Simulation summary

MACE-MPA-0 (machine-learned potential) predicts that Hf4Pd2AgAu5 (I4mm) (I4mm order with 40% unlike pairs) has an E_f of -0.62 eV/atom. r2SCAN+D3(BJ) predicts that BiSb3P4Te4 (P1) has a compression modulus of 17 GPa. r²SCAN predicts that GeSn6C (R3m) has a mean atomic volume of 29.7 Å3/atom. PBEsol predicts that Hf2Cr2C3 (R3m) (remark: doubtful: the average over energy may be far from the value at the Fermi level itself, and can even change the other way) has a density of states N(E) averaged over approximately E_F ± 0.2 eV of 0.311 states/eV per atom. r²SCAN gives Zn4O3S (I-42m) a mean atomic volume of 13.4 Å3/atom. PET-MAD-S 1.6 (machine-learned potential) predicts that SnGe5 (Cm) (under 1.5 GPa pressure) has a mean atomic volume of 24.4 Å3/atom. WC gives CdBaNH (P63mc) an electron effective mass of 0.24 m_e. LDA predicts that ordered Zn0.5Hg0.5Se (P21/m) (remark: without LO-TO splitting) has a maximum zone-center phonon frequency (no LO-TO splitting) of 255 cm^-1.